Calculations on CuAuIn2 [P4/mmm] (at 10 GPa) with MACE-MPA-0 (machine-learned potential) (remark: without LO-TO splitting) yield a top optical phonon of 210 cm-1. Calculations on Ca1 Cd3 Mg2 [P4/mmm] with MACE-MPA-0 (machine-learned potential) (remark: without LO-TO splitting) yield a top optical phonon of 167 cm-1. With PBEsol, we obtain for Cu1 Zn1 Zr4 [P4/mmm] (remark: without LO-TO splitting) a top optical phonon of 206 cm-1. Calculations on Ge1 O7 Sc2 Si1 [Cm] ((001) in-plane biaxial strain of -2.25%) with r2SCAN (remark: without LO-TO splitting) yield a top optical phonon of 1116 cm-1. Calculations on Ag1 Al1 Se2 [P-4m2] with r2SCAN (remark: without LO-TO splitting) yield a top optical phonon of 396 cm-1. With PET-OMat-S (machine-learned potential), we obtain for ordered Sn<sub>0.125</sub>Ge<sub>0.25</sub>Si<sub>0.625</sub> [Pmm2] (remark: without LO-TO splitting) a top optical phonon of 453 cm-1. Calculations on Zr4CN3 [Pmmm] with PBEsol (remark: without LO-TO splitting) yield a top optical phonon of 582 cm-1. Calculations on ordered MgS<sub>0.5</sub>Te<sub>0.5</sub> [R-3m] with r2SCAN (remark: without LO-TO splitting) yield a top optical phonon of 329 cm-1.